At the r2SCAN+rVV10 shifted to the HSE06 gap level, C14H8Cl2 (P-1) shows a calculated absorption onset energy minus bandgap of 0.09 eV, a photon energy at which the direct absorption coefficient reaches 10 μm⁻¹ of 2.49 eV, a direct optical absorption coefficient α at λ = 589 nm of 0.00 per μm and a limiting efficiency of a 0.5-micrometre-thick solar cell based on the direct absorption spectrum of 13.3 %.